Simulation summary

* monoclinic HfO2 (space group P21/c), Te on O's site, charge -1, spin 1/2, on the O site with 3 Hf at a mean 2.08 Å, about C1 symmetry: HSE06 total hafnium spin population 0.68 electrons, total oxygen spin population 0.31 electrons, total tellurium spin population 0.01 electrons
* hafnium zirconate (HfZrO4) (space group Pc), V_O–W_Hf pair, polar orthorhombic phase, Hf and Zr in alternate (001) planes, charge 0, spin 1, on the O site with 2 Hf and 2 Zr at a mean 2.19 Å, about C1 symmetry: PBEsol on HSE06 geometries total hafnium spin population 0.04 electrons, total oxygen spin population 0.44 electrons, total tungsten spin population 1.41 electrons, total zirconium spin population 0.10 electrons
* α-quartz silicon(IV) oxide, O_i–Hf_Si pair, Q = +2, S = 1, ~C1: HSE06 total hafnium spin population 0.00 electrons, total oxygen spin population 1.98 electrons, total silicon spin population 0.02 electrons